Simulation summary

compound	symmetry	system	functional	remark	result
bare (111)-oriented rhodium surface	-	O atom (bonded to C) of intact adsorbed CO, θ = 1.01 nm⁻²	PBEsol ΔSCF on r²SCAN+rVV10 geometries	-	core-level O 1s binding energy (from the Fermi level, calibrated to one measured line) 530.41 eV
γ-indium monoselenide	-	Na interstitial defect	r²SCAN+rVV10 with HSE06 band edges	a lower state may be missing	highest stable charge 1 e; lowest stable charge 0.00 e
the first intermediate in the aqueous cleavage of the Si-Si bond of Si(OH)2F-SiH3 (a cluster model of silicon) by OH⁻	-	3 further explicit waters, etchant at 1 mol/L, associative path; at this point: adduct	ωB97M-V/SMD//B3LYP-D4	-	Si-Si Wiberg bond order (bond to the leaving group) 0.86; intrinsic atomic orbital charge on the central Si 1.57 e; intrinsic atomic orbital charge on the leaving Si 0.24 e
dissociation of adsorbed CH3OH into adsorbed CH2OH and H on F-precovered Mo(110) (7.1 F atoms per nm²)	-	surface cell area 1.12 nm²	harmonic transition-state theory on rev-vdW-DF2	this method missed its lab check on clean surfaces' barriers; the barrier may be too high, as the path starts above the reactants' lowest state; the layer rearranges into a higher form than its reference, and a lower one may exist; any barrier to entering the layer is left out	log10 of the reaction probability per collision from the gas (300 °C, if the layer doesn't block it) -4.7
alpha-quartz SiO2	P3221	P on Si's site next to S on O's site, charge -1, C1 symmetry, atom: the defect's P, with 3 O as neighbours	DFT-r2SCAN	further local modes may be missing	on-site force constant (stiffest axis, with all other atoms held) 32.4 eV/Å²; on-site force constant (middle axis, with all other atoms held) 25.9 eV/Å²; on-site force constant (softest axis, with all other atoms held) 23.4 eV/Å²
bare W(110)	-	tetrakis(tert-butoxo)hafnium adsorbed on a full inhibitor layer of ethanol (bound by EtOH → C2H5O* + ½ H2; 6.7 per nm²), 1.48 nm² cell	transition-state theory on optB88-vdW//r²SCAN+rVV10	not checked against measurements; with estimated vibrations	log10 of the rate constant of molecular desorption in s⁻¹ (150 °C) 9.0; log10 of the rate constant of molecular desorption in s⁻¹ (250 °C) 11.2; log10 of the rate constant of molecular desorption in s⁻¹ (350 °C) 12.8
Si(111):H, one H on each top Si atom, after substituting Cl for 0.9 H per nm²	-	1.15 nm² surface cell	r²SCAN+rVV10	from a provisional projection	mean ICOHP of the intact back bonds to Si before the modification (surface Si bonded to 1 Cl of the added atoms) -5.55 eV; mean ICOHP of the intact back bonds to Si after the modification (surface Si bonded to 1 Cl of the added atoms) -5.57 eV
gas-phase reaction RuO4 → RuO3 + O	-	-	a collision-limit estimate on CCSD(T)//PBE0-D3(BJ)	not checked against measurements	log10 of an upper bound on the high-pressure rate constant in s⁻¹ (200 °C) -22.5; log10 of an upper bound on the high-pressure rate constant in s⁻¹ (300 °C) -15.4; log10 of an upper bound on the high-pressure rate constant in s⁻¹ (400 °C) -10.4
antipolar orthorhombic ZrO2 (Pbca) with 12.5% of the cations replaced by Ta and 6.25% of the anions by N	-	zero pressure, one Zr28Ta4O60N4 SQS	r²SCAN+rVV10	not checked against measurements	shortest edge of the pseudocubic cell 5.011 Å; middle edge of the pseudocubic cell 5.074 Å; longest edge of the pseudocubic cell 5.242 Å
HfAl	Cmcm, #63	off-center Cl on the Al site	RPBE	not checked against measurements	formation energy relative to that of Cl's most stable site (extreme Hf-rich limit, where a native defect costs no energy) 0.00 eV; formation energy relative to that of Cl's most stable site (extreme Al-rich limit, where a native defect costs no energy) 0.00 eV; formation energy relative to that of Cl's most stable site (chemical potentials midway between their two extremes) 0.00 eV
hydrogenated amorphous silicon carbonitride (SiCN:H) with 39% H (modelled as Si36N22C28H54)	-	one CO2 molecule, at one cell's lowest site, centred 1.87 Å from the nearest atom of the undisturbed glass, closest contact O to H 2.57 Å	r²SCAN on r²SCAN+rVV10 geometries	not checked against measurements; the glass is a bond-switching model; for the intact gas, which may also react with the glass	solution energy (from the free gas, negative if bound) -0.07 eV
zircon-type hafnium silicate	-	vacancy-vacancy pair (Vac_O–Vac_O), charge -3, spin 1/2, about C1 symmetry, nucleus: O with 1 Si at 1.62 Å and 2 Hf at 2.09 to 2.26 Å, 2.26 Å from the atom with the most spin	DFT-HSE06	-	isotropic ¹⁷O hyperfine coupling a -7.82 MHz; axial ¹⁷O hyperfine coupling b (A∥ = a + 2b) -4.31 MHz; quadrupole coupling eQVzz/h of ¹⁷O -3.21 MHz; field-gradient asymmetry η 0.81; net spin on the atom (in its Voronoi cell) 0.045 electrons; net s spin on the atom (in its PAW sphere) 0.001 electrons
Ru(0001), with a quarter layer of O in hcp hollows (2×2)	-	C atom (in C2H6N; bonded to 3 H and N; C-N 1.47 Å) of the adsorbed product of the step Ti(NMe2)4 → Ti(NMe2)3* + NMe2*, coverage 0.99 per nm²	r²SCAN ΔSCF on r²SCAN+rVV10 geometries	not checked against measurements; the product may have lower forms	core-level C 1s binding-energy shift (relative to C bonded to 3 H and N in gaseous Ti(NMe2)4, after adding the adsorbate-free surface's work function) -0.38 eV; initial-state part of the C 1s shift (relative to C bonded to 3 H and N in gaseous Ti(NMe2)4, after adding the adsorbate-free surface's work function) 1.95 eV; final-state (screening) part of the C 1s shift (relative to C bonded to 3 H and N in gaseous Ti(NMe2)4, after adding the adsorbate-free surface's work function) -2.33 eV
loss of one H atom from adsorbed TiHF3 to the surface, forming TiF3* and H*, on Al-terminated Al3Ti(110)	-	-	harmonic transition-state theory on optB88-vdW//rev-vdW-DF2	the same calculation in rev-vdW-DF2 missed its lab check on barriers	log10 of the forward rate constant in s⁻¹ (200 °C) 4.7; log10 of the forward rate constant in s⁻¹ (300 °C) 6.3; log10 of the forward rate constant in s⁻¹ (400 °C) 7.4; log10 of the backward rate constant in s⁻¹ (300 °C, per site at unit coverages) 10.6
MnP-type nickel monosilicide	Pnma, #62	Ni-on-Si antisite defect	RPBE	not checked against measurements	relaxation volume -0.5 Å³; slope of the formation energy with tensile biaxial strain in the (001) plane 92 meV/%; slope of the formation energy with tensile strain under uniaxial stress along [100] -22 meV/%
gas-phase reaction ReF2 → ReF + F	-	-	r²SCAN-D4//PBE0-D3(BJ)	a ground state's spin is unsure	bond dissociation enthalpy at 298 K 576.9 kJ/mol
oxidative addition reaction RhCl(CO) + H2O → RhH(OH)Cl(CO) in the gas phase	-	-	ωB97X-D3(BJ)	-	Hirshfeld charge on the Rh in the product 0.50 e
an adlayer of EtCp on Al-terminated RuAl(100)	-	1.61 nm² cell	optB88-vdW//rev-vdW-DF2	not checked against measurements	mean formation energy per adsorbate (5.6 per nm², against CH4(g) and H2(g)) 6.64 eV
pseudomorphic Re on Pt(110)	-	-	r²SCAN+rVV10	this method missed its lab check on wetting; the program warned about an electronic state; the slab's magnetism may be an artefact	energy per atom to add monolayer 1 from the unstrained bulk metal (negative if it wets) 0.84 eV; energy per atom to add monolayer 2 from the unstrained bulk metal -0.02 eV; energy per atom to add monolayer 3 from the unstrained bulk metal -0.25 eV; change in surface energy from the first monolayer, against the bulk metal 1.23 J/m²; binding energy per atom of the first monolayer against free atoms (positive if bound) 7.12 eV; energy per atom to bury the first monolayer under the substrate's top layer -0.97 eV
NbN (niobium nitride)	P-6m2, #187	vacancy-mediated Si diffusion, on the N sublattice, in a pair with one N vacancy	optB86b-vdW on r²SCAN geometries	not checked against measurements	solute-vacancy binding energy (positive if they attract) 0.33 eV
Sc-substituted CaTiO3 perovskite (2 Sc replacing Ti, 1 O vacancy, 8-f.u. cell)	-	lowest in energy of the arrangements tried, cell shape and volume relaxed, space group P1	DD-PBE0 on r²SCAN+rVV10 geometries	not checked against measurements	calculated band gap 4.75 eV
Ti(NH2)F2* → Ti(NH)F2* + H* on N/Ti-terminated TiN(100)	-	-	RPBE//rev-vdW-DF2	-	activation barrier from the adsorbed reactant 0.97 eV
gas-phase dissociative electron attachment e⁻ + ScCl2(NHMe) → ScCl(NHMe) + Cl⁻	-	-	B2GP-PLYP-D3(BJ)//ωB97X-D3(BJ)	not checked against measurements	thermochemical threshold energy at 0 K 1.90 eV
Al	Fm-3m	under a constant hydrostatic pressure of 4 GPa, in tension along [100], other stresses relaxed, stress and strain counted from the hydrostatic state	DFT-r2SCAN	past the first instability in r2SCAN	strain enthalpy (at 20% tensile strain) 169.7 meV/atom; strain enthalpy (at 22.5% tensile strain) 206.5 meV/atom; strain enthalpy (at 25% tensile strain) 245.3 meV/atom; strain enthalpy (at 27.5% tensile strain) 285.7 meV/atom; strain enthalpy (at 30% tensile strain) 327.0 meV/atom; strain enthalpy (at 32.5% tensile strain) 368.8 meV/atom
V_O–2H complex near the interface of a-Al2O3 on a-InGaZn4O7	-	0.2 angstroms inside the Al2O3 (amorphous) from interface 1	HISS	one site in one model; shallow levels aren't counted; the passivant doesn't stay bonded at the defect; a nearby site is lower; a lower state of another sort isn't counted; its depth differs with its charge	stable charge with the Fermi level at the VBM of amorphous InGaZn4O7 4 e; stable charge with the Fermi level at the CBM of amorphous InGaZn4O7 2 e
polar orthorhombic HfO2 (space group 29) with cation-site Ca at 3.12% and compensating O vacancies on 1.56% of the O sublattice	-	(111) thin film under -1% epitaxial strain, equal biaxial, one Hf31CaO63 SQS supercell, single-domain, Cartesian 1 along the longest lattice vector of the polar cell, 3 along +P with fluorite as the zero of polarization	DFT-r2SCAN	not checked against measurements	elastic constant C11 402 GPa; elastic constant C22 407 GPa; elastic constant C33 404 GPa; elastic constant C23 136 GPa; elastic constant C13 124 GPa; elastic constant C12 158 GPa
amorphous phase of In-Ga-Zn-O with 3:1:2 cation stoichiometry	-	O atom (bonded to 2 In and 1 Zn; to 3 In and 1 Zn without the defect; 2.90 Å from the defect) at interstitial H (charge +1; as a hydroxyl; nearest metals In at 2.6 Å, In at 2.7 Å, In at 2.7 Å, Zn at 2.9 Å and Ga at 3.0 Å)	DFT-r2SCAN	not checked against measurements; a learned potential made the glass; the structure isn't a minimum in HSE06; without the cell's charged background, about 0.2 eV higher per unit of positive charge; with the core hole its sign may differ	initial-state O 1s binding-energy shift (relative to its element's mean in the defect-free film) -0.08 eV; initial-state O 1s binding-energy shift (relative to the same atom without the defect) -0.13 eV
free pair of neutral rubidium and indium atoms	-	lowest-energy state found, with respect to the isolated atoms	scalar-relativistic Hartree-Fock	not checked against measurements	interaction energy (1.3 Å apart) 69.36 eV; interaction energy (1.4 Å apart) 48.95 eV; interaction energy (1.5 Å apart) 34.91 eV; interaction energy (1.6 Å apart) 25.13 eV; interaction energy (1.8 Å apart) 13.38 eV; interaction energy (2 Å apart) 7.362 eV
dissociation step MoO2(NH3)(ad) → MoO2(ad) + NH3(ad) on β-Mo2N(001) with mixed Mo/N termination	-	-	harmonic transition-state theory on RPBE//rev-vdW-DF2	the program warned about an electronic state	log10 of the backward rate constant in s⁻¹ (300 °C, per site at unit coverages) 7.3
single Co adatom on suspended graphene with a tetravacancy made by removing one C atom and its three neighbours, each of its 6 edge atoms terminated by one H	-	-	rev-vdW-DF2 on r²SCAN+rVV10 geometries	the same calculation in r2SCAN+rVV10 missed its lab check	binding energy (at its deepest site, against the free atom, positive if bound) 2.41 eV; energy relative to the free atom (at the transition state for passing through) -1.69 eV; energy relative to an adatom on the pristine sheet (at its deepest site) -1.63 eV; energy relative to an adatom on the pristine sheet (at the transition state for passing through) -0.91 eV
AlCl3 adsorbed on the Al-terminated θ-CuAl2(001) surface	-	-	optB88-vdW//rev-vdW-DF2	the same calculation in rev-vdW-DF2 missed its lab check	adsorption energy (negative if bound) -1.92 eV; formation energy (against Al(s), HCl(g) and H2(g)) -5.21 eV
Al-doped wurtzite ZnO with Al on 8.33% of cation sites and charge-compensating vacancies on 4.17% of cation sites	-	zero pressure, one Zn42Al4O48 SQS	r²SCAN+rVV10	-	volume per cation site 23.05 Å³; c/a ratio 1.602; mean internal parameter u 0.3813